Calculated properties

PBEsol gives MgSc3Ni2(110) (P4/mmm) (6.7 Å slab) a surface energy of 1.29 J m-2.